{"compound": "Sr10CuRu4O20", "space_group": "I4/m", "method": "r2SCAN", "valence-band effective DOS at 300 K [cm⁻³]": 7.4e+20, "splitting between the top valence band and the next same-spin band [eV]": 0.39, "separation of the valence-band edges of the two spin channels [eV]": 0.00}
{"compound": "AgB2O4", "space_group": "I-42d", "method": "r2SCAN", "valence-band effective DOS at 300 K [cm⁻³]": 1.9e+20, "splitting between the top valence band and the next same-spin band [eV]": 0.00, "separation of the valence-band edges of the two spin channels [eV]": 0.24}
{"compound": "NpMo2O6", "space_group": "P42/mnm", "method": "r2SCAN+U", "valence-band effective DOS at 300 K [cm⁻³]": 1.3e+20, "splitting between the top valence band and the next same-spin band [eV]": 0.00, "separation of the valence-band edges of the two spin channels [eV]": 2.45}
{"compound": "Lu2Mn2O7", "space_group": "Fd-3m", "method": "r2SCAN+U", "valence-band effective DOS at 300 K [cm⁻³]": 2.3e+20, "splitting between the top valence band and the next same-spin band [eV]": 0.00, "separation of the valence-band edges of the two spin channels [eV]": 0.02}
{"compound": "LiMn2TiO6", "space_group": "P1", "method": "r2SCAN+U", "valence-band effective DOS at 300 K [cm⁻³]": 1.8e+19, "splitting between the top valence band and the next same-spin band [eV]": 1.20, "separation of the valence-band edges of the two spin channels [eV]": 1.49}
{"compound": "Pd2US4", "space_group": "I41/a", "method": "r2SCAN", "valence-band effective DOS at 300 K [cm⁻³]": 8.5e+20, "splitting between the top valence band and the next same-spin band [eV]": 0.00, "separation of the valence-band edges of the two spin channels [eV]": 0.46}
{"compound": "FeZr3F15", "space_group": "R-3c", "method": "r2SCAN+U", "valence-band effective DOS at 300 K [cm⁻³]": 1.3e+21, "splitting between the top valence band and the next same-spin band [eV]": 0.00, "separation of the valence-band edges of the two spin channels [eV]": 0.20}
{"compound": "C20H28Cu3N4O16", "space_group": "P-1", "method": "r2SCAN+rVV10", "valence-band effective DOS at 300 K [cm⁻³]": 3e+20, "splitting between the top valence band and the next same-spin band [eV]": 0.18, "separation of the valence-band edges of the two spin channels [eV]": 0.34}
{"compound": "C24H24MnN6O8S2", "space_group": "P-1", "method": "r2SCAN+rVV10", "valence-band effective DOS at 300 K [cm⁻³]": 7.7e+19, "splitting between the top valence band and the next same-spin band [eV]": 0.43, "separation of the valence-band edges of the two spin channels [eV]": 0.60}
{"compound": "Fe3Al2Si3O12", "space_group": "Cc", "method": "r2SCAN+U", "valence-band effective DOS at 300 K [cm⁻³]": 1.4e+21, "splitting between the top valence band and the next same-spin band [eV]": 0.00, "separation of the valence-band edges of the two spin channels [eV]": 0.09}
{"compound": "NaLiMnO3", "space_group": "C2/m", "method": "r2SCAN+U", "valence-band effective DOS at 300 K [cm⁻³]": 3.4e+20, "splitting between the top valence band and the next same-spin band [eV]": 0.13, "separation of the valence-band edges of the two spin channels [eV]": 0.36}
{"compound": "Ca5AgCl12", "space_group": "C2/m", "method": "r2SCAN+rVV10", "valence-band effective DOS at 300 K [cm⁻³]": 1e+21, "splitting between the top valence band and the next same-spin band [eV]": 0.49, "separation of the valence-band edges of the two spin channels [eV]": 0.12}
{"compound": "C28H18Br4CuF2N2O2", "space_group": "C2", "method": "r2SCAN+rVV10", "valence-band effective DOS at 300 K [cm⁻³]": 8.2e+20, "splitting between the top valence band and the next same-spin band [eV]": 0.05, "separation of the valence-band edges of the two spin channels [eV]": 0.02}
{"compound": "Rb2SrPu3O12", "space_group": "P-1", "method": "r2SCAN", "valence-band effective DOS at 300 K [cm⁻³]": 7.1e+20, "splitting between the top valence band and the next same-spin band [eV]": 0.31, "separation of the valence-band edges of the two spin channels [eV]": 0.58}
{"compound": "manganese(III) fluoride", "space_group": "P321", "method": "r2SCAN+U", "valence-band effective DOS at 300 K [cm⁻³]": 1e+20, "splitting between the top valence band and the next same-spin band [eV]": 0.22, "separation of the valence-band edges of the two spin channels [eV]": 2.41}
{"compound": "Cs2CoI5", "space_group": "I4mm", "method": "r2SCAN+U+rVV10", "valence-band effective DOS at 300 K [cm⁻³]": 7.1e+19, "splitting between the top valence band and the next same-spin band [eV]": 0.00, "separation of the valence-band edges of the two spin channels [eV]": 0.11}
{"compound": "Cs2KRuCl6", "space_group": "Fm-3m", "method": "r2SCAN+rVV10", "valence-band effective DOS at 300 K [cm⁻³]": 3.4e+20, "splitting between the top valence band and the next same-spin band [eV]": 0.03, "separation of the valence-band edges of the two spin channels [eV]": 0.36}
{"compound": "BaPr2CuO5", "space_group": "P4/mbm", "method": "r2SCAN", "valence-band effective DOS at 300 K [cm⁻³]": 6.4e+20, "splitting between the top valence band and the next same-spin band [eV]": 0.00, "separation of the valence-band edges of the two spin channels [eV]": 0.90}
{"compound": "NpCm2N4", "space_group": "Pbam", "method": "r2SCAN", "valence-band effective DOS at 300 K [cm⁻³]": 2.1e+19, "splitting between the top valence band and the next same-spin band [eV]": 0.43, "separation of the valence-band edges of the two spin channels [eV]": 0.79}
{"compound": "K2MoH7", "space_group": "C2/c", "method": "r2SCAN", "valence-band effective DOS at 300 K [cm⁻³]": 5.9e+20, "splitting between the top valence band and the next same-spin band [eV]": 0.01, "separation of the valence-band edges of the two spin channels [eV]": 1.71}
{"compound": "Li3Cr2PuS6", "space_group": "C2/m", "method": "r2SCAN", "valence-band effective DOS at 300 K [cm⁻³]": 6.1e+19, "splitting between the top valence band and the next same-spin band [eV]": 0.42, "separation of the valence-band edges of the two spin channels [eV]": 1.73}
{"compound": "Li2USnCl8", "space_group": "P-1", "method": "r2SCAN+U", "valence-band effective DOS at 300 K [cm⁻³]": 1.6e+20, "splitting between the top valence band and the next same-spin band [eV]": 0.27, "separation of the valence-band edges of the two spin channels [eV]": 0.14}
{"compound": "Li2CaMoF8", "space_group": "I-4", "method": "r2SCAN+U", "valence-band effective DOS at 300 K [cm⁻³]": 2.3e+20, "splitting between the top valence band and the next same-spin band [eV]": 0.75, "separation of the valence-band edges of the two spin channels [eV]": 2.46}
{"compound": "Fe23O25", "space_group": "P-1", "method": "r2SCAN+U", "valence-band effective DOS at 300 K [cm⁻³]": 7.8e+20, "splitting between the top valence band and the next same-spin band [eV]": 0.08, "separation of the valence-band edges of the two spin channels [eV]": 0.09}